First-principles data

[r2SCAN+rVV10] WSBr (space group #216): formation energy = -0.71 eV atom⁻¹